DFT results

| Crystal | Space group | Case | Theory | Remark | Result |
|---|---|---|---|---|---|
| C₅H₉NO₆S | P-1, no. 2 | - | HSE06+D3 | doubtful | conduction-band effective mass 4.00 mₑ |
| SrAlGeH | P3m1 | +2% biaxial strain in the (10-10) plane | HSE06@PBE | - | calculated minimum direct band gap 1.598 eV |
| Nb₁₁V | Cmmm, no. 65 | - | HSE12s | doubtful: it relaxed to a cell whose proportions differ from the given one's by over 8% | N(E) within ~0.4 eV of EF 1.111 states/eV per atom |
| CrP₂ | P-6m2, no. 187 | - | vdW-DF | without LO-TO splitting | top zone-centre optical mode 497 cm⁻¹ |
| Cu₆BiSn | P-6m2, no. 187 | - | HSE06 | - | bulk modulus K 94 GPa |
| Ba₂CdGe₂O₇ | P-42₁m, no. 113 | - | r²SCAN | - | ρ_calc 5.133 g cm⁻³; ⟨dNN⟩ 1.951 Å; lattice parameter a 8.674 Å; unit-cell edge length c 5.540 Å; ⟨d⟩ from the Cd site to its 4 NNs 2.173 Å |
| Hg₂ZnSe₃ | P-3m1, no. 164 | - | LDA (VWN) | - | calculated bandgap 0.00 eV |
| Hg₂Mg₄S₃Se₃ | P3m1, no. 156 | - | MACE-MPA-0+D3(BJ) (machine-learned potential) | - | VRH shear modulus G 15.64 GPa; Young's modulus (Voigt–Reuss–Hill average) 42.70 GPa; elastic stiffness constant C11 76.48 GPa; elastic stiffness constant C12 47.56 GPa; elastic stiffness constant C13 35.92 GPa; elastic stiffness constant C33 84.07 GPa |
| TiZrPtS₆ | P3m1, no. 156 | at 3 gigapascals | LDA | - | N(E) within ~0.2 eV of EF 0.175 states/eV per atom |
| C₇H₆FN₃O₄S₂ | P1, no. 1 | - | rVV10 | doubtful | conduction-band effective mass 5.27 mₑ |
| Sr₂ErPt₄Si₃ | P-4m2, no. 115 | - | PBEsol | - | average volume per atom 19.5 Å³/atom |
| SrCaZr2O6 | P4/mmm | - | MACE-MPA-0 (machine-learned potential) | - | min. optical phonon freq. at Γ (imag. as negative) -144.2 cm⁻¹ |
| Ag2TeBr6 | R-3 | R-3 order with 33% unlike pairs | r²SCAN+D3(BJ) | - | N(E) within ~0.4 eV of EF 0.783 states/eV per atom; energy difference ΔE with respect to the R-3 arrangement having 67% dissimilar-atom pairs 212.7 meV per atom |
| Fe₄Pt₃Ag₂ | C2/m, no. 12 | - | PBEsol | - | ⟨d⟩ from the Ag site to its 12 NNs 2.710 Å |
| Ca₃Al₃Si₂TaO₁₄ | P321, no. 150 | - | PBEsol | without LO-TO splitting | top zone-centre optical mode 975 cm⁻¹ |
| A7 P | - | uniaxially strained by +0.5% along [1-100] | r²SCAN | - | N(E) within ~0.2 eV of EF 0.135 states/eV per atom |
| Sr₃Mg₂Cu₂As₄ | P-3m1, no. 164 | - | WC | - | conduction-band effective mass 0.58 mₑ |
| SrCaO2 | R-3m | +1% biaxial strain in the (0001) plane | rigid-ion Morse (force field) | - | average volume per atom 15.4 Å³/atom |
| Pb₂Zn₂S₃Se | R3m, no. 160 | - | MACE-MPA-0+D3(BJ) (machine-learned potential) | - | min. optical phonon freq. at Γ (imag. as negative) 39.18 cm⁻¹ |
| C₁₆H₂₂Br₆F₂N₂Si | P-1, no. 2 | - | r²SCAN+rVV10 | - | enthalpy of formation -0.36 eV per atom |
| Hf₃Rh₂AuAl₃ | P-62m, no. 189 | - | MS-B86bl | - | N(E) within ~0.2 eV of EF 0.310 states/eV per atom |
| BaFeSb2O6 | R3 | - | MACE-MPA-0 (machine-learned potential) | - | elastic stiffness constant C11 50.90 GPa; elastic stiffness constant C12 70.40 GPa; elastic stiffness constant C13 20.01 GPa; elastic stiffness constant C33 45.39 GPa; elastic stiffness constant C44 8.82 GPa |
| Li₂USe₃ | C2/m, no. 12 | - | PBEsol | - | ⟨d⟩ from the Se site to its 6 NNs 2.780 Å |
| FePd3B4 | Pmm2 | spins parallel | AM05 | - | largest local spin magnetic moment μ_spin 1.205 Bohr magnetons |
| CsMg₃CdP₃ | Pmm2, no. 25 | - | PBEsol | - | aggregate shear-wave velocity VS 2.450 km s⁻¹; ΘD (elastic) 277.7 K |
| Ni4Si | P4/nmm | - | PBEsol | - | ρ_calc 7.684 g cm⁻³; ⟨dNN⟩ 2.288 Å; lattice parameter a 3.594 Å; unit-cell edge length c 8.793 Å; mean first-shell distance at the Ni site 2.394 Å |
| LiMgAl₄ | F-43m, no. 216 | - | PBEsol | - | average volume per atom 18.4 Å³/atom |
| ScGa2InN4 | Pmm2 | - | PBE0 | - | calculated bandgap 3.12 eV |
| TlPbBr₃ | R-3c, no. 167 | - | r²SCAN | - | ρ_calc 5.698 g cm⁻³; ⟨dNN⟩ 3.056 Å; lattice parameter a 8.270 Å; unit-cell edge length c 19.23 Å; minimum Pb–neighbor distance d_min 3.003 Å |
| MoSn₃S₆Se₂ | Pm, no. 6 | - | MGGAC | doubtful: the average over energy may be far from the value at the Fermi level itself, and can even change the other way | N(E) within ~0.4 eV of EF 0.237 states/eV per atom |
| Ga₄AlP₅ | I-4m2, no. 119 | - | TASK | doubtful | n(193 nm) 2.187 |
| Co₄Pd₅In | P4/mmm, no. 123 | - | r²SCAN | without LO-TO splitting | top zone-centre optical mode 228 cm⁻¹ |